Computed values

At the HSE06 level, CdGeAsSb (Cc) (remark: doubtful: it includes the strain energy of another functional's geometry) shows an E$_{form}$ of -0.08 eV per atom.
At the RPA@r2SCAN level, Ga$_{3}$AlN$_{4}$ (R3m) shows an E$_{form}$ of -0.87 eV per atom.
According to LDA, YPdP (F-43m) has an E$_{form}$ of -1.11 eV per atom.
According to SG4, K$_{2}$InGaH$_{4}$ (Amm2) has an E$_{form}$ of -0.12 eV per atom.
According to PBEsol, Zn$_{2}$TiSe$_{2}$S$_{2}$ (Fmm2) has an E$_{form}$ of -0.80 eV per atom.
At the PBEsol level, ZnIn$_{2}$SiP$_{4}$ (I$\bar{4}$2m) shows an E$_{form}$ of -0.24 eV per atom.
At the revTPSS level, MgY$_{2}$ (P4/mmm) (remark: doubtful: it includes the strain energy of another functional's geometry) shows an E$_{form}$ of -0.06 eV per atom.
According to r2SCAN, TiSi$_{2}$C$_{3}$ (P3m1) has an E$_{form}$ of -0.27 eV per atom.
At the LDA level, Al$_{4}$Ge (I4/m) shows an E$_{form}$ of 0.06 eV per atom.
According to LDA, PNO$_{2}$F$_{6}$ (Cmmm) (remark: doubtful: it includes the strain energy of another functional's geometry) has an E$_{form}$ of -2.06 eV per atom.
At the LAK level, Zr$_{2}$C (P$\bar{3}$m1) (remark: doubtful: it includes the strain energy of another functional's geometry) shows an E$_{form}$ of -0.68 eV per atom.
According to PET-MAD-S 1.6+D3(BJ) (machine-learned potential), RbAg2RhF6 (R-3) has an E$_{form}$ of -1.82 eV per atom.
At the PBEsol level, YZrFeAl3 (R3m) shows an E$_{form}$ of -0.41 eV per atom.
According to r2SCAN, Ba2Sr2Ti2Te7Se (P1) has an E$_{form}$ of -1.54 eV per atom.
At the HSE06 level, SrPdCu4 (F-43m) (remark: doubtful: it includes the strain energy of another functional's geometry) shows an E$_{form}$ of -0.14 eV per atom.
At the HSE06 level, Y$_{2}$ZrIn$_{2}$ (Immm) (remark: doubtful: it includes the strain energy of another functional's geometry) shows an E$_{form}$ of -0.37 eV per atom.